Simulation summary

Formula, Symmetry, Method, Highest polar longitudinal frequency [cm-1]
afwillite (Ca3Si2O6(OH)2·2H2O), -, DFT-r2SCAN, 3469
orthorhombic SiO2, "Cmc2_1, No. 36", DFT-r2SCAN, 1270
tetragonal AgAuAl2Te4, "I-42m, No. 121", r2SCAN and r2SCAN+rVV10, 351
natisite-type Li2VSiO5, -, r2SCAN+U and HSE06, 1064
Ruddlesden–Popper Ca3Mn2O7, "Cmc2_1, No. 36", r2SCAN+U and PBEsol+U, 782
CaAl2Si2O8, P21, DFT-r2SCAN, 1162
orthorhombic LaGaOS2, "Pbcm, No. 57", DFT-r2SCAN, 703
La3CuSiS7, P63, DFT-r2SCAN, 560
defect chalcopyrite ZnAl2Te4, -, r2SCAN and r2SCAN+rVV10, 338
triclinic CuP4O11, "P-1, No. 2", r2SCAN and HSE06, 1382
trigonal Sr3Al3Ge2SbO14, "P321, No. 150", DFT-r2SCAN, 886
orthorhombic CsH, "Cmcm, No. 63", r2SCAN and r2SCAN+rVV10, 748
SrCuIrO6, C2, r2SCAN and HSE06, 818
triclinic BaAl2SiS6, "P1, No. 1", DFT-r2SCAN, 567
lizardite (Mg3Si2O5(OH)4), "P31m, No. 157", r2SCAN and r2SCAN+rVV10, 3851
trigonal Cd2Ru(CN)6, "P-31m, No. 162", DFT-r2SCAN, 2114
hexagonal BiTa7O19, "P-6c2, No. 188", DFT-r2SCAN, 992
rhombohedral YSc(BO3)2, "R-3, No. 148", DFT-r2SCAN, 1380
pseudobrookite CoTi2O5, -, r2SCAN+U and HSE06, 878
orthorhombic KFe2S3, "Cmcm, No. 63", r2SCAN and HSE06, 418
tetragonal Nb2NiRuSn2, "I-42d, No. 122", DFT-r2SCAN, 279
CaSnSiO5, C2/c, DFT-r2SCAN, 1005
tetragonal Cu2InAlTe4, "I-42m, No. 121", r2SCAN and r2SCAN+rVV10, 339
orthorhombic Ag2S, "Cmcm, No. 63", DFT-r2SCAN, 302